NbSbO5 (P21/c), neutral O vacancy (VO), O-rich; DFT-r2SCAN; energy of formation 2.8 eV
Pd2MgSc (Fm-3m), neutral Pd vacancy (VPd), Pd-rich; DFT-r2SCAN; energy of formation 1.8 eV
LiMnTa2O6 (R3), neutral O vacancy, O-rich; DFT-r2SCAN; energy of formation 5.0 eV
ZrPbO4 (P2/c), neutral O vacancy (VO), O-rich; r²SCANh; energy of formation 2.4 eV